First-principles data

| compound | system | functional | remark | result |
|---|---|---|---|---|
| (201) twin boundary in the monoclinic phase of HfO$_{2}$ | - | HSE06 | not checked against measurements | grain boundary formation energy 1.546 J/m^2 |
| (10-11) twin grain boundary in WC-structure MoP | - | PBEsol | not checked against measurements | grain boundary formation energy 0.882 J/m^2 |
| the Σ77 (645)[11-2] symmetric tilt grain boundary in CsCl-type RhAl | - | RPBE | not checked against measurements | grain boundary formation energy 1.470 J/m^2 |
| Ta (bcc) Sigma 19 (116)/[1-10] symmetric tilt boundary | - | RPBE | the same calculation in r2SCAN missed its lab check | grain boundary formation energy 1.345 J/m^2 |
| Σ3 (55-7)/(-1-13)[1-10] ATGB in fcc Ir | - | PBEsol | the same calculation in r2SCAN missed its lab check | grain boundary formation energy 1.525 J/m^2 |
| (22-43)[1-100] symmetric tilt GB in hcp Os | - | r2SCAN | this method missed its lab check | GBE 2.683 J/m^2; interface excess volume per area 0.33 Å |
| the Σ21 (4-21)[11-2] symmetric tilt grain boundary in fcc Au | - | RPBE | the same calculation in r2SCAN missed its lab check | grain boundary formation energy 0.296 J/m^2 |
| the Σ73 (830)[001] symmetric tilt grain boundary in fcc Al | - | r2SCAN | this method missed its lab check | grain boundary formation energy 0.686 J/m^2; grain-boundary free volume per unit area 0.47 Å |
| (431) twinning boundary in β-phase Sn | - | RPBE | the same calculation in r2SCAN missed its lab check; a lower structure may exist; sensitive to the k-points | grain boundary formation energy 0.152 J/m^2 |
| (122) twin in C54 TiSi$_{2}$ | axis convention a < b < c (shortest to longest) | PBEsol | not checked against measurements | grain boundary formation energy 1.411 J/m^2 |
| the asymmetric 42° grain boundary (1 0 0)/(3 2 0) in δ-Ni2Si | - | r2SCAN | not checked against measurements; may depend on the cell's size | GBE 1.03 J/m^2 |
| the Σ75 (7-51)[11-2] symmetric tilt grain boundary in bcc Mo | - | r2SCAN | this method missed its lab check | GBE 2.057 J/m^2; interface excess volume per area 0.20 Å |